According to r2SCAN, the Sigma 5 (310)[001] symmetric tilt GB in fcc copper (0 K tensile test along the boundary normal without Poisson contraction, 40-site bicrystal, smallest width 3.6 Å, boundary separation 12 Å, cutoff energy 520 eV, strain referenced to the pristine bicrystal length, tensile positive) has a normal stress at 0% elongation of 1.0 GPa, a normal stress at 3% elongation of 6.0 GPa, a normal stress at 6% elongation of 10.0 GPa, a normal stress at 9% elongation of 12.6 GPa, a normal stress at 12% elongation of 15.2 GPa and a normal stress at 15% elongation of 17.3 GPa.